DFT results

| crystal | symmetry | system | method | remark | result |
|---|---|---|---|---|---|
| CuInHfS4 | Imma | missing Hf atom | HSE | further charges may be stable | (+2/0) charge transition level above the VBM 0.37 eV; (+2/0) charge transition level below the CBM 0.92 eV; (0/-2) charge transition level above the VBM 0.89 eV; (0/-2) charge transition level below the CBM 0.41 eV; (-2/-4) charge transition level above the VBM 0.92 eV; (-2/-4) charge transition level below the CBM 0.37 eV |
| L12 Mn3Rh | Pm-3m | (110) surface, ending in half a plane of MnRh over 2 Mn | r²SCAN | - | vacuum work function 4.02 eV |